Calculated properties

BaSn in Cmcm, (001) surface, 4.7 Å film | PBE | work function: 2.6 eV
ZnMg<sub>4</sub>S<sub>3</sub>Se<sub>2</sub> in Cm, no. 8 | PBE | hole mass (harmonic mean over directions): 0.787 m_e